N5S5Cl [#15], substitutional I on the Cl site (I_Cl), substitution level 1/4 by PET-OMat-S (machine-learned potential) (remark: doubtful: it includes the strain energy of another functional's geometry) => substitutional energy 0.48 eV
In3Ga3N5As [#8], substitutional C on the N site (C_N) (site 4 of 5), substitution level 1/15 by HSE (remark: doubtful: it includes the strain energy of another functional's geometry) => substitutional energy 1.08 eV
Ca2GaAl2 [#12], substitutional Sn on the Ga site (Sn_Ga), substitution level 1/6 by AM05 (remark: doubtful: it includes the strain energy of another functional's geometry) => substitutional energy -0.01 eV
MgYIn [P31m], Al substituting for Mg, 1 in 9 by PET-OMat-S (machine-learned potential) => substitutional energy 0.06 eV
PbCO2Cl [#12], substitutional B on the C site (B_C), substitution level 1/8 by r²SCAN => substitutional energy -0.68 eV
RhCoNi4Al6 [#25], substitutional Zn on the Ni site (Zn_Ni) (site 4 of 4), substitution level 1/8 by r2SCAN+rVV10 (remark: doubtful: it includes the strain energy of another functional's geometry) => substitutional energy 1.45 eV
Heusler VRu2Ga, substitutional Fe on the Ru site (Fe_Ru), substitution level 1/16 by LDA (remark: doubtful: it includes the strain energy of another functional's geometry) => substitutional energy 0.18 eV
FeSi-type RuSi, substitutional Li on the Ru site (Li_Ru), substitution level 1/16 by r2SCAN+rVV10 => substitutional energy 0.63 eV
Zr3MoRu2Si3 [Cm], Nb substituting for Zr (site 1 of 2), 1 in 9 by HSE => substitutional energy 0.80 eV
Cu2ZnSnS4 [I-4], Se substituting for Zn, 1 in 4 by GGA-PBEsol => substitutional energy 3.10 eV
Sc4BiTe3 [#139], substitutional In on the Bi site (In_Bi), substitution level 1/4 by PET-OMat-S (machine-learned potential) => substitutional energy 0.42 eV
SiO2 [#40], substitutional S on the O site (S_O) (site 1 of 3), substitution level 1/32 by optB88-vdW (remark: doubtful: it includes the strain energy of another functional's geometry) => substitutional energy 3.37 eV
Cu3NbS3Se [#160], substitutional Co on the Cu site (Co_Cu), substitution level 1/12 by r2SCAN+rVV10 (remark: doubtful: it includes the strain energy of another functional's geometry) => substitutional energy 0.23 eV
La4Pt3Ag [#25], substitutional Mg on the Ag site (Mg_Ag), substitution level 1/4 by PET-MAD-S 1.6 (machine-learned potential) => substitutional energy 0.60 eV
TaRu2In [P4/mmm], Tl substituting for In, 1 in 8 by HSE (remark: doubtful: it includes the strain energy of another functional's geometry) => substitutional energy 1.31 eV
Ba2ZrSnO6 [#139], substitutional S on the O site (S_O), substitution level 1/18 by BLYP (remark: doubtful: it includes the strain energy of another functional's geometry) => substitutional energy 3.74 eV
KLaTi2O6 [#12], substitutional S on the O site (S_O) (4-fold site), substitution level 1/18 by r2SCAN+D3(BJ)-ATM => substitutional energy 2.58 eV
AgAl6 [R-3m], Li substituting for Ag, 1 in 4 by r²SCAN => substitutional energy -0.42 eV
CrB-type NbB, substitutional O on the B site (O_B), substitution level 1/14 by GGA-PBEsol => substitutional energy -0.04 eV
Ba2CdH6 [#139], substitutional In on the Cd site (In_Cd), substitution level 1/5 by PET-OMat-S (machine-learned potential) => substitutional energy 0.56 eV
LiVSe2 [#160], substitutional Sn on the vanadium site (Sn_V), substitution level 1/7 by MS-B86bl (remark: doubtful: it includes the strain energy of another functional's geometry) => substitutional energy 1.10 eV
Mg3Cd3S4Te2 [#156], substitutional Sb on the Te site (Sb_Te) (next to 3 Cd and 1 Mg), substitution level 1/8 by GGA-PBEsol => substitutional energy 1.29 eV
A15 Nb3Pt [Pm-3n], W substituting for Nb, 1 in 24 by PET-OMat-S (machine-learned potential) => substitutional energy 0.57 eV
alpha-ThSi2-type CaSi2, substitutional Ba on the Ca site (Ba_Ca), substitution level 1/10 by r2SCAN+SOC (remark: doubtful: it includes the strain energy of another functional's geometry) => substitutional energy 0.39 eV